Computed values

Q: What does hybrid DFT (HSE06) give for a +2 charged peroxide defect (self-trapped holes) in amorphous indium gallium zinc oxide (In:Ga:Zn = 2:3:1) (on atoms within a few Å of an O site at the top of the valence band, originally bonded to Ga at 1.89 Å, Zn at 2.12 Å, In at 2.24 Å, In at 2.33 Å) (remark: a learned potential made the glass; not checked against measurements, and a related check on crystals missed; one site in one model)?
A: The Ec − ε(2+/0) is 2.04 eV and the ε(2+/0) − Ev is 0.69 eV.

Q: What does ωB97X-D3(BJ) give for gaseous Cu(N(CH3)2)?
A: The dipole moment μ is 3.36 D.

Task: estimate the PBEsol on r²SCAN geometries result for Au solute in tetragonal Mo2N [I41/amd] (Δμi ≤ 0 and vacancy E_f ≥ 0 as the only bounds on the rich limits, no limits from other compounds) (remark: the same calculation in r2SCAN missed its lab check; the host's order may not be its lowest; the perfect host can distort, which makes this less sure; may not be converged with the cell's size; this route is in doubt).
Answer: equilibrium activation energy Q for diffusion via Mo vacancies in the Mo-rich limit, measured from its lowest-energy site 2.84 eV and Q (V_Mo mechanism, equilibrium, N-rich, from the most stable site) 2.55 eV

Q: What does r²SCAN-D4//ωB97X-D3(BJ) give for the formation of Ir(SiH2Cl)Cl2 from IrCl3 and SiH2 via gas-phase insertion (remark: the same calculation in ωB97M-V missed its lab check on transition metals' reaction enthalpies; strong spin-orbit coupling is left out)?
A: The 298 K reaction enthalpy is -424.7 kJ mol⁻¹.

Task: estimate the PBE0-D3(BJ)//ωB97X-D3(BJ) result for the gas-phase dissociative ionization e⁻ + InMe2(O2CH) → InMe(O2CH)⁺ + CH3 + 2 e⁻ (remark: not checked against measurements).
Answer: thermodynamic threshold energy at 0 K 9.44 eV

Task: estimate the LC-ωPBE-D3(BJ)/SMD//B3LYP-D4 result for the scission of the Si-N bond of Si(NH2)2F-NHSiH3 (a Si3N4 model cluster) by HF2⁻ in aqueous solution (explicit solvation by 3 further H2O, 1 mol dm⁻³ etchant, associative mechanism as an alternative to the lowest route found) (remark: this method missed its lab check; ωB97M-V's Si-N barriers are far below those from measured etch rates).
Answer: activation free energy at 25 °C (largest rise from the reactants or any earlier minimum) 66.2 kJ mol⁻¹

Q: What does rev-vdW-DF2//r²SCAN+rVV10 give for the reaction O-Hf(C5H5)2Cl* + H2O → O-Hf(C5H5)2(OH)* + HCl (co-reactant's ligand exchange; following O-H* + HfCp2Cl2 → O-Hf(C5H5)2Cl* + HCl; the grafted Hf is bonded to one O of the surface) on α-cristobalite SiO2(101) with 4.9 single silanols per nm² (1.63 nm² cell) (remark: not checked against measurements)?
A: The binding energy before reaction (negative if bound) is -0.68 eV, the ΔE_rxn from the separated reactants to the separated products is 0.50 eV, the reaction energy from separated reactants to adsorbed products, before desorption is 0.35 eV and the product desorption energy is 0.15 eV.

Q: What does ωB97X-D3(BJ) give for gaseous SnO(OH)⁻ (singlet, anion of: hydroxooxotin)?
A: The zero-point vibrational energy is 0.407 eV.

Q: What does r²SCAN+rVV10 give for a freestanding (101)-oriented Hf0.5Zr0.5O2 thin film 4 cation layers thick, cut from the ferroelectric orthorhombic Pca2_1 phase (polar axis: c, ordering: alternate Hf and Zr planes, cell area: 37 Å², adsorbed per face: 3 H2O/cell, positive-to-negative face transfer: 1 H⁺/cell) (remark: not checked against measurements)?
A: The mean metal–ligand bond distance ⟨d⟩ in metal layer 1 numbered from the positive polar face is 2.100 Å, the mean metal–ligand bond distance ⟨d⟩ in metal layer 2 numbered from the positive polar face is 2.162 Å, the mean metal–ligand bond distance ⟨d⟩ in metal layer 3 numbered from the positive polar face is 2.143 Å and the mean metal–ligand bond distance ⟨d⟩ in metal layer 4 numbered from the positive polar face is 2.140 Å.

Q: What does HSE06 on r²SCAN geometries give for an In atom (bonded to 5 O; 2.84 Å from the defect) at an O vacancy (charge +2; the missing O was bonded to 3 In and 1 Ga; nearest metals In at 2.0 Å, Ga at 2.2 Å, In at 2.4 Å, In at 2.8 Å and Zn at 3.5 Å) in amorphous InGaZnO4 of low density (4.75 g/cm³) (remark: such values missed their lab check, which had only other elements; a learned potential made the glass)?
A: The ¹¹⁵In quadrupole coupling C_Q (eQV_zz/h) is -124 MHz.

Q: What does transition-state theory on optB88-vdW//r²SCAN+rVV10 give for WF6 adsorbed on a-Si3N4 slab terminated by NH2 (4.3 nm⁻²) and NH (4.3 nm⁻²) (supercell area of 1.16 nm²) (remark: not checked against measurements; one patch of a glass that a learned potential made; the adsorbed molecule has a nearly broken bond; the slab has a lower form)?
A: The activation energy for molecular desorption from the Arrhenius equation at 250 °C is 1.07 eV, the common logarithm of k_des in s⁻¹ for the molecularly adsorbed species leaving intact at 150 °C is 6.2, the common logarithm of k_des in s⁻¹ for the molecularly adsorbed species leaving intact at 250 °C is 8.6, the common logarithm of k_des in s⁻¹ for the molecularly adsorbed species leaving intact at 350 °C is 10.3 and the common logarithm of k_des in s⁻¹ for the molecularly adsorbed species leaving intact at 450 °C is 11.4.

Q: What does PBEsol on r²SCAN+rVV10 geometries give for the (10-10)-oriented 180° domain wall in Al0.741Mg0.130Ti0.130N with the wurtzite structure (IDB* (zigzag) domain wall, one random supercell of 216 sites, no configurational averaging) (remark: not checked against measurements)?
A: The domain wall energy is 181 mJ/m² and the mean domain-wall motion barrier (rigid planar wall, one step) is 340 mJ/m².

Q: What does DFT (PBEsol) give for RP-structured Ca3Hf2O7 ((001) film at 0% biaxial strain, space group Cmc21, the ideal Ruddlesden-Popper cell's axes a ≤ b) (remark: not checked against measurements)?
A: The mean Hf polar displacement along the a axis is 0.037 Å, the b component of the average Hf polar displacement is 0.037 Å, the mean Hf polar displacement along the c axis is 0.000 Å and the polarization P from ionic displacements and formal charges is 13.2 μC/cm².

Q: What does scalar-relativistic ωB97M-V give for an isolated neutral Mn–Cd atom pair (lowest state found, head-on (180° c.m. scattering), c.m. energies) (remark: not checked against measurements)?
A: The distance of closest approach at 1 eV is 2.385 Å, the distance of closest approach at 3 eV is 2.062 Å, the distance of closest approach at 10 eV is 1.706 Å, the distance of closest approach at 30 eV is 1.405 Å, the distance of closest approach at 100 eV is 1.089 Å and the distance of closest approach at 300 eV is 0.831 Å.

Task: estimate the LAK ΔSCF on r²SCAN geometries result for an O atom (of a hydroxyl; neighbours Ga at 1.83 Å (which has 4 O), Ga at 1.93 Å (5 O); H at 1.019 Å; 1.02 Å from the defect) at interstitial H (charge -1; as a hydroxyl; nearest metals Ga at 2.2 Å, Ga at 2.7 Å, Ga at 3.0 Å, Ga at 3.2 Å and Ga at 3.3 Å) in amorphous Ga2O3 (remark: a learned potential made the glass; metals trap two of the electrons, and in HSE06 such forms are almost never as stable as charge +1; includes a lasting rearrangement of the glass; without the cell's charged background, about 0.2 eV higher per unit of positive charge).
Answer: O 1s core-level shift (CLS) from the mean O binding energy in the pristine film 0.86 eV

Task: estimate the PBEsol on rescaled r²SCAN geometries result for Cl bound to the Al vacancy in cubic NiAl [Pm-3m] (remark: not checked against measurements; the small cell strains the interstitial, raising its energy; the lone vacancy reconstructs, with one Ni atom moved from its own site to a site of Al).
Answer: log10 of the vacancy concentration per host atom required to trap 50% of the Cl at 100 °C -52.0, log10 of the vacancy concentration per host atom required to trap 50% of the Cl at 400 °C -28.9 and log10 of the vacancy concentration per host atom required to trap 50% of the Cl at 800 °C -18.2

Q: What does DD-PBE0 give for a single H2O inserted into amorphous In-Ga-Zn oxide (5:1:6 cation ratio) as an intact molecule or an OH pair (at a site beside a void where it rests at charge 0 as two hydroxyls, with O bonded to Zn at 2.01 Å, Zn at 2.18 Å, In at 2.21 Å, and O bonded to Ga at 2.04 Å, In at 2.35 Å, Zn at 2.38 Å, Fermi level at the conduction band minimum, against water vapour) (remark: a learned potential made the glass; not checked against measurements, and a related check on crystals missed; without dispersion; one site in one model; includes a lasting rearrangement of the glass)?
A: The defect formation energy E^f[X^q] for q = 0 is -0.74 eV.

Q: What does optB88-vdW//r²SCAN+rVV10 give for (cyclopentadienyl)tris(dimethylamido)hafnium adsorbed on H/Si(100)-(2×1) at one H per dimer atom (supercell area of 1.18 nm²) (remark: not checked against measurements)?
A: The non-dissociative adsorption energy (negative if bound) is -0.87 eV.

Q: What does ωB97M-V//ωB97X-D3(BJ) give for the gas-phase dissociative ionization e⁻ + TaO2 → TaO + O⁺ + 2 e⁻ (remark: not checked against measurements)?
A: The thermodynamic threshold energy at 0 K is 20.29 eV.

Task: estimate the ωB97M-V//PBE0-D3(BJ) result for the gas-phase reaction [Zr(OH)4]2 → 2 Zr(OH)4 (remark: not checked against measurements).
Answer: enthalpy change of dissociation at 298 K 136.7 kJ mol⁻¹, reaction free energy at 298 K and 1 bar 65 kJ mol⁻¹, reaction free energy at 500 K and 1 bar 16 kJ mol⁻¹ and reaction free energy at 700 K and 1 bar -33 kJ mol⁻¹

Q: What does r²SCAN ΔSCF on r²SCAN+rVV10 geometries give for an N atom (bonded to 2 C and Hf, and to Si of the surface; one of 3 alike) of intact adsorbed Hf(NMe2)4 on adsorbate-free CoSi2(111) cut to expose an intact Si-Co-Si sandwich layer (surface coverage 0.91 nm⁻²) (remark: its lab check passed, but had no case like this)?
A: The N 1s core-electron binding energy (CEBE) from EF on a scale anchored to one measured line is 398.94 eV.

Q: What does harmonic transition-state theory on r²SCAN+rVV10//rev-vdW-DF2 give for the reaction Ru(EtCp)2* → Ru(cyclo[C(CHCH3)CHCHCHCH])(EtCp)* + H* on Ru(10-11) (remark: the same calculation in rev-vdW-DF2 missed its lab check on barriers)?
A: The log10 of the forward rate constant in s⁻¹ at 200 °C is 10.7, the log10 of the forward rate constant in s⁻¹ at 300 °C is 11.1, the log10 of the forward rate constant in s⁻¹ at 400 °C is 11.4, the log10 of the reverse rate constant in s⁻¹ at 300 °C, per site at unit coverages is -17.4 and the log10 of the reaction probability per incident gas molecule at 300 °C is 0.0.

Task: estimate the ωB97M-V with measured sublimation enthalpies result for the reaction MoO2Br2(g) + 2 NH3(g) → Mo(s) + N2(g) + 2 HBr(g) + 2 H2O(g) (remark: this method missed its lab check).
Answer: ΔHr at 298 K 0.04 eV

Q: What does DD-PBE0 on HSE06 geometries give for Sc on the Hf site in monoclinic HfO2 (charge 0, spin 1/2, about C1 symmetry, nucleus: Hf with 7 O at 2.03 to 2.21 Å, 2.14 Å from the atom with the most spin) (remark: a lower, rearranged state exists; the isotropic part lacks core polarization)?
A: The Hf-177 isotropic HFCC is -18.4 MHz and the axial hyperfine constant b of hafnium-177 with A∥ = a + 2b is -0.76 MHz.

Task: estimate the r²SCAN+rVV10 result for polar orthorhombic (Pca21) ZrO2 with Y on 18.8% of the cation sites and compensating vacancies on 4.69% of the O sites (stress-free, one quasi-random Zr26Y6O61 cell, single domain, axis 1 the long one and 3 along the polarization as counted from fluorite) (remark: not checked against measurements; the polar phase is strongly distorted; a more distorted form of the stress-free polar phase is lower).
Answer: piezo coefficient d33 -0.6 pm/V, piezo coefficient d31 5.0 pm/V, piezo coefficient d32 -2.0 pm/V, piezo coefficient d15 4.8 pm/V, piezo coefficient d24 13.7 pm/V and clamped-film piezoelectric coefficient d33,f along c -0.12 pm/V

Task: estimate the transition-state theory with Eckart tunneling on ωB97M-V//ωB97X-D3(BJ) result for the gas-phase abstraction Ru(chd)(CO)3 + H → Ru(cyclo[CH2CHCHCHCHCH])(CO)3 + H2 (chd: 1,3-cyclohexadiene) (remark: not checked against measurements).
Answer: decadic logarithm of the reaction rate constant in cm³ per molecule per second at 100 °C in the high-pressure limit -12.7, decadic logarithm of the reaction rate constant in cm³ per molecule per second at 200 °C in the high-pressure limit -12.2, decadic logarithm of the reaction rate constant in cm³ per molecule per second at 300 °C in the high-pressure limit -11.9 and decadic logarithm of the reaction rate constant in cm³ per molecule per second at 400 °C in the high-pressure limit -11.6

Task: estimate the ωB97M-V/SMD//B3LYP-D4 with 12 explicit outer waters result for [Zn(C2H3N)(H2O)5]²⁺(aq) (octahedral, singlet, ligand bound by 1 N; ligand, in any protonation state: acetonitrile).
Answer: total outer-water charge (IAO) 0.49 e

Task: estimate the RPBE on rescaled r²SCAN geometries result for an unsupported 0.94-nm-thick nanosheet with (111) faces, made of cubic Al3Sc [Pm-3m] ([10-1] transport, 4 ML slab, 300 K) (remark: not checked against measurements).
Answer: ballistic conductance per unit width at E − EF = -0.2 eV 4.54 G₀/nm, ballistic conductance per unit width at E − EF = -0.1 eV 5.45 G₀/nm, ballistic conductance per unit width at E − EF = +0.1 eV 5.68 G₀/nm and ballistic conductance per unit width at E − EF = +0.2 eV 4.90 G₀/nm

Q: What does r²SCAN + a Boltzmann size-effect model give for Cu3Au-type Mg3In (J ⟂ [001] within the (110) surface plane, single crystal, Fuchs-Sondheimer-type diffuse surfaces with p = 0) (remark: not checked against measurements; its bulk resistivity comes from a calculation that missed its lab check)?
A: The electrical resistivity as a 5 nm thin film at 295 K is 15.1 μΩ cm, the electrical resistivity as a 10 nm thin film at 295 K is 11.0 μΩ cm and the electrical resistivity as a 20 nm thin film at 295 K is 8.56 μΩ cm.

Task: estimate the ωB97M-V//r²SCAN+rVV10 result for EtOH adsorbed on fluorinated rutile TiO2(110), with 5.2 terminal F and 5.2 bridging F per nm² (adsorbed as the whole molecule, 0.87 per square nanometre) (remark: not checked against measurements; depends on the slab's thickness; the surface is metastable, as it has a lower form).
Answer: adsorption energy E_ads (negative = exothermic) -0.60 eV

Q: What does B3LYP-D4/C-PCM give for the first intermediate along the pathway for aqueous Ge–O cleavage by HF in GeO2 modeled as the GeCl(OH)2-OGeH3 cluster (3 further explicit waters, etchant at 1 mol/L, associative path; at this point: adduct)?
A: The distance between the central Ge and the leaving O is 1.793 Å, the new-bond length d(Ge–F) is 1.850 Å and the angle subtended at the central atom by the added group and the leaving group is 92 degrees.

Task: estimate the ωB97M-V//ωB97X-D3(BJ) result for the gas-phase dissociative ionization e⁻ + NbCl5(OH2) → NbCl5 + H2O⁺ + 2 e⁻ (remark: not checked against measurements).
Answer: thermodynamic threshold energy at 0 K 13.14 eV